Calculated properties

| Compound | Symmetry | System | Method | net spin moment [μB/atom] |
|---|---|---|---|---|
| CoICl | - | atomically thin sheet | optB86b-vdW | 0.53 |
| FeNi(001) surface | C2/m, no. 12 | 17.0 Å slab | vdW-DF-C09 | 1.65 |
| Ni2Co | - | (0001) surface slab, slab thickness ca. 12 Å, Miller indices {111} in the underlying cubic lattice, Cu substitution at the outermost Ni positions | optB88-vdW | 0.73 |
| RuTiO4 | Cmmm, no. 65 | - | DFT-LDA | 0.15 |
| PdPtFe2(110) surface | Pmmm, no. 47 | 4.3 Å slab | DFT (PBE) | 1.74 |
| CrNbSe4 | Pmn21 | sheet, 1 layer | rev-vdW-DF2 | 0.41 |
| Fe2PtNi | Pmmm | (110) surface, 4.2 Å film | DFT (PBEsol) | 1.78 |
| FeSi-type MnSi(001) surface | - | 9.0 Å slab | DFT (PBEsol) | 0.77 |